Simulation summary

Lu₅Tl₃ (space group P6₃/mcm) / BEEF-vdW / DOS within ~0.4 eV of EF: 0.998 states/eV per atom
LaFeAl₁₁ (space group P1̄), neutral V(Al) (next to 10 Al), 26-atom supercell / HSE06 / DOS within ~0.4 eV of EF: 0.344 states/eV per atom
Sr₂Au₄InSn₃ (space group P4̄m2) / PBEsol / DOS within ~0.4 eV of EF: 0.395 states/eV per atom
GeCr₂VSe₆ (space group R3) / PBEsol / DOS within ~0.4 eV of EF: 0.460 states/eV per atom / degree of spin polarisation around EF: 68.59 % / maximum local spin moment: 2.802 Bohr magnetons
Ag₅Sn (space group R32), Cu(Ag) (next to 10 Ag and 2 Sn), 1 of 20 replaced / PBEsol / DOS within ~0.4 eV of EF: 0.271 states/eV per atom
Mg₂YPt₉ (space group P4/mmm), Ca(Mg), 1 of 4 replaced / PBEsol / DOS within ~0.4 eV of EF: 0.753 states/eV per atom
BaInP (space group P4/nmm), neutral V(In), 24-atom supercell / r2SCAN (remark: doubtful: the average over energy may be far from the value at the Fermi level itself, and can even change the other way) / DOS within ~0.4 eV of EF: 0.442 states/eV per atom
ZrAu₂Al (space group Fm3̄m), Ti(Zr), 1 of 8 replaced / r2SCAN+rVV10 / DOS within ~0.4 eV of EF: 0.346 states/eV per atom